We ran r2SCAN+rVV10 on SnCl<sub>4</sub> adsorbed at the bare (110) facet of NiAl (molecular adsorbate, areal density 1.08 nm⁻²) (remark: partly dissociated, with a bond stretched by over 18%; at best metastable, as a reacted form is lower in r2SCAN+rVV10) and found that its shortest interfacial Sn-Ni bond, adsorbate Sn to substrate Ni is 2.61 Å, its shortest interfacial Cl-Al bond, adsorbate Cl to substrate Al is 2.26 Å and its largest change in Sn-Cl bond length on adsorption is 0.613 Å.